According to PET-OMat-S (machine-learned potential), Ag2As2S3TeSe2 [Cm] has an average volume per atom of 25.9 Å³ per atom.

At the GGA-PBEsol level, the (0001) surface of ilmenite-type LiNbO3 [R-3] (18.9 Å film) shows a CBM depth below vacuum of 2.76 eV. Experiment gives LiNbO3 (R3c) an electron affinity of 1.5 eV.

At the GGA-PBEsol level, a 2D sheet of SbVSe4 shows a magnetic moment of 0.04 μB per atom.

At the SCAN level, zinc blende SnC shows an average volume per atom of 16.0 Å³ per atom.

At the GGA-PBE level, Sn2SiGeO8 [Immm] shows an electron effective mass m* of 0.25 m_e.

According to r²SCAN+D3(BJ), HfTiS4 [C2/c] has a hole conductivity effective mass (directional harmonic mean) of 0.646 m_e.

According to GGA-PBEsol, the (0001) surface of beta-Si3N4 [P63/m] (5.9 Å film) (remark: doubtful: it includes the strain energy of another functional's geometry) has a specific surface energy of 2.78 J/m². When Si3N4 (phase not stated) is measured, the mean surface energy is 1.8 J/m² (clean powder).

At the GGA-PBEsol level, bcc Fe(111) surface (4.8 Å thin film) (remark: doubtful) shows a density of states N(E) averaged over approximately EF ± 0.2 eV of 1.184 states/eV per atom and a spin polarization near the Fermi level of -30.56 %.

According to PET-OMAD-S (machine-learned potential), WO3 [Cmcm] has a G_VRH of 68.36 GPa, a Hill Young's modulus EH of 180.2 GPa, a ν_VRH of 0.318, a polycrystalline longitudinal sound velocity of 6.089 km/s, a polycrystalline transverse sound velocity of 3.148 km/s and an elastic Debye temperature θD of 435.9 K. Experimentally, WO3 (phase not stated) has a Debye temperature of 380 K (1 to 55 K, calorimetric, heat capacity).

According to GGA-PBE, Ag substituting for Cd (site 2 of 3) in Zn2Cd3MgS6 [P3m1] (sublattice concentration 1/9) has a unit-cell edge length a of 4.026 angstrom, a length of lattice vector c of 20.05 angstrom, an average of the 4 shortest interatomic distances from the doping site of 2.498 angstrom and a change in average atomic volume of -0.681 %.

At the r²SCAN level, Sn substituting for Sb in Cu3SbSe4 [I-42m] (sublattice concentration 1/4) shows a unit-cell edge length a of 5.651 angstrom, a length of lattice vector c of 11.30 angstrom, an average of the 4 shortest interatomic distances from the doping site of 2.579 angstrom and a change in average atomic volume of -0.399 %.

At the r²SCAN level, ErCu2Y [Fm-3m] shows a magnetic moment of 0.73 μB per atom.

At the DFT-LDA level, a neutral vacancy on the Ti sublattice (site 3 of 3) in a sheet of Ti3ZrTe4P2 (calculated in a cell of 20 atoms) shows a density of states N(E) averaged over approximately EF ± 0.4 eV of 0.532 states/eV per atom.

At the EAM (force field) level, Ni2PtFe [Pmmm] shows a bulk modulus B0 of 188 GPa.

At the PET-MAD-S 1.6 (machine-learned potential) level, Nb4TaC3N2 [Amm2] shows a formation energy from the elements of -0.81 eV per atom.

According to DFT-LDA, a neutral vacancy on the Sb sublattice (next to 6 Te) in a sheet of Sb2SeTe2 (calculated in a cell of 35 atoms) (remark: doubtful) has a total spin magnetic moment of the cell of 0.000 μB and a largest local magnetic moment (spin contribution) of 0.000 μB.

According to HSE, In substituting for Ca in MgCaO2 [R-3m] (1 in 7) (remark: doubtful: the moment doesn't fit the electron count, so bands are partly filled on this k-mesh) has a theoretical widest gap in the density of states around EF of 3.272 eV, a theoretical gap between the highest occupied and lowest unoccupied levels of 0.000 eV, a total spin magnetic moment of the cell of 0.751 μB and a largest local magnetic moment (spin contribution) of 0.287 μB.

According to GGA-PBE, a neutral vacancy on the In sublattice (site 1 of 2) in GaIn2P3 [P3m1] (vs. pure elements, 24 atoms/cell) (remark: doubtful: it includes the strain energy of another functional's geometry) has an E_f of 3.41 eV.

According to SevenNet-0 (machine-learned potential), RbCsO6Cl2 [R3m] has an average volume per atom of 20.5 Å³ per atom.

According to GGA-PBE, the (11-20) surface of CaAl2PbSi [P3m1] (4.3 Å film) has a valence band maximum below the vacuum level of 4.27 eV.

According to PBE+D3(BJ), ordered BeBr1.5Cl0.5 [Cm] has a formation energy from the elements of -1.25 eV per atom.

At the r²SCAN level, a neutral vacancy on the Zr sublattice in Ta5ZrC6 [P-3m1] (vs. pure elements, 48 atoms/cell) shows an E_f of 5.79 eV.

At the PBE+D3(BJ) level, a neutral vacancy on the Mo sublattice in ordered W0.5Mo0.5Se2 [P-6m2] (24-atom supercell at +0.75% equibiaxial strain parallel to (0001), pure elements as reservoirs) shows an E_f of 5.33 eV.

According to PBE+D3(BJ), Si substituting for Al in AlInO3 [P6_3/mmc] (sublattice concentration 1/6) (remark: doubtful: it includes the strain energy of another functional's geometry) has a substitution energy E_sub of 2.59 eV.